DFT results

rhombohedral Pb<sub>2</sub>Hf<sub>7</sub>O<sub>16</sub> in R-3 by DFT (r2SCAN) -> bulk modulus 198 GPa